Computed values

Crystal, Space group, Method, Remark, Result, expt.
Pb, Fm-3m, r2SCAN meta-GGA, -, longitudinal speed of sound 2.32 km/s; transverse speed of sound 0.993 km/s, "longitudinal speed of sound 2050 m/s, or 2.05 km/s (fcc, 293 K), transverse speed of sound 700 m/s (293 K)"
ZnO, -, r2SCAN meta-GGA, the highest of several in any direction, LO phonon at Γ 567 cm⁻¹, "zone-centre LO phonon 583 cm⁻¹ (wurtzite, E1 (E perpendicular to c))"